Computed values

r²SCAN gives the (100) surface of TbPtIn5 [P4/mmm] a surface energy of 0.75 J/m2.

r²SCAN+rVV10 gives the (1 0 2) stannite-type HgCu2SiTe4 surface a surface energy of 0.48 J/m2.

r²SCAN gives the (0 1 0) ZnCd2S3 surface [Cmc21, #36] a surface energy of 0.44 J/m2.

r²SCAN predicts that the (1 1 1) Cu3Ta surface [Fm-3m, #225] has a surface energy of 2.31 J/m2.

r²SCAN predicts that the (0 0 1) NaCsS surface [P4/nmm, #129] has a surface energy of 0.14 J/m2.

r²SCAN predicts that the (001) surface of La3Al2Ge2 [Immm] has a surface energy of 0.62 J/m2.

r²SCAN gives the (10-12) surface of alpha-MnAs [P63/mmc] a surface energy of 0.83 J/m2.

r²SCAN gives the (1 0 0) lithium calcium orthosilicate surface [I-42m, #121] a surface energy of 1.18 J/m2.

r²SCAN predicts that the (11-21) Th2YB6C3 surface [P6/mmm, #191] has a surface energy of 1.79 J/m2.

r²SCAN gives the (0 1 0) rhenium dinitride surface [P21/c, #14] a surface energy of 2.13 J/m2.

r²SCAN gives the (10-1) surface of AlSI [P21/m] a surface energy of 0.03 J/m2.

r²SCAN+rVV10 gives the (211) surface of ZnSnAsP [I212121] a surface energy of 0.89 J/m2.